Calculations on HCl on m-ZrO2(-111) bearing 2.3 singly coordinated OH, 2.3 bridging OH and 2.3 molecular H2O per nm² (coverage 0.75 per nm², reacted: split into Cl (on Zr) and H (on O), 1 Cl-H bond opened) with HSE06-D3//r2SCAN+rVV10 (remark: not checked against measurements; other products may be lower) yield a reactive chemisorption energy, gas-phase reference (negative = exothermic) of -1.81 eV. Calculations on a C atom (in C4H10Ga; bonded to 2 H, C and Ga; one of 2 alike) of reacted GaEt3 (split into C4H10Ga (on Ru) and C2H5 (on Ru)) on Ru(0001)-(2×2) with 0.25 ML of O in hcp sites (coverage 0.99 × 10¹⁴ cm⁻²) with PBEsol ΔSCF on r2SCAN+rVV10 geometries (remark: its lab check passed, but had no case like this; other products may be lower) yield a binding energy of the C 1s photoemission line (zero at the Fermi level, calibrated using one measured line) of 283.39 eV. With r2SCAN meta-GGA, we obtain for an O atom (bonded to 3 In and 1 Zn at 2.10 to 2.35 Å) in amorphous oxide with a metal composition of In:Ga:Zn = 3:1:2 (quenched, defect-free, sample ID 2) (remark: such values missed their lab check; a learned potential made the glass; the sign means little, as η is near 1) an electric quadrupole coupling constant C_Q of the O-17 nucleus of -1.33 MHz and an electric-field-gradient (EFG) asymmetry η of 0.91. Calculations on AlMe2Cl adsorbed on β-Si3N4(0001) with 6.0 Si-H and 6.0 NH per nm² (non-dissociative adsorption, θ = 0.67 nm⁻²) with HSE06-D3//r2SCAN+rVV10 (remark: not checked against measurements; counts from the monomer, though the vapour can be largely dimers) yield an adsorption energy, defined as E(adsorbate/surface) − E(surface) − E(free adsorbate) of -1.28 eV. Calculations on the reaction O-MoCl4* + AlHMe2 → O-MoHCl3* + AlMe2Cl (ligand swap with a co-reactant; following O-H* + MoCl5 → O-MoCl4* + HCl; the grafted Mo is bonded to one O of the surface) on α-cristobalite SiO2(101) with 4.9 single silanols per nm² (1.63 nm² cell) with HSE06-D3(BJ)//r2SCAN+rVV10 with a CCSD(T) cluster correction (remark: not checked against measurements; a lower path may exist) yield a transition-state energy relative to the adsorbed state of 0.07 eV, a ΔE_TS with reactants at infinite separation as reference of -1.76 eV, an E_a,rev (from adsorbed products) of 0.41 eV and an overall activation energy, largest rise from any state to a later one, with desorption included of 1.18 eV. Calculations on an N atom (in C10H24MoN3; bonded to C and Mo, and to 2 Mo of the surface; one of 2 alike) of reacted Mo(NtBu)2(NMe2)2 (split into C10H24MoN3 (on Mo) and C2H6N (on Mo)) on bare Mo(110) slab (coverage 0.65 × 10¹⁴ cm⁻²) with r2SCAN ΔSCF on r2SCAN+rVV10 geometries (remark: its lab check passed, but had no case like this; other products may be lower) yield a binding energy of the N 1s photoemission line (zero at the Fermi level, calibrated using one measured line) of 397.58 eV. Calculations on polar orthorhombic (Pca21) HfO2 with Ni on 3.12% of the cation sites and compensating vacancies on 1.56% of the O sites (stress-free, one quasi-random Hf31NiO63 cell) with GGA-PBEsol (remark: not checked against measurements) yield an isotropic aggregate bulk modulus, (K_V + K_R)/2 of 212 GPa and a Hill-averaged shear modulus of 105 GPa. With LAK with a full core hole on r2SCAN geometries, we obtain for an O atom (neighbours Ga at 1.77 Å (which has 4 O), Zn at 2.03 Å (4 O), In at 2.14 Å (5 O)) in amorphous InGaZnO4 of low density (4.75 g/cm³) (defect-free, quenched sample 3, 1 eV broadening, energy scale calibrated to ZnO's measured peak) (remark: such values missed their lab check; a learned potential made the glass) an E_onset (O K-edge, σ = 0.25 Mb) of 531.60 eV, an absorption-weighted mean photon energy ⟨E⟩ at the O K edge from 528 to 548 eV of 538.43 eV, an O K-edge NEXAFS peak position (1st of 2) of 536.0 eV and a position of the 2nd of 2 oxygen K-edge absorption peaks of 543.2 eV.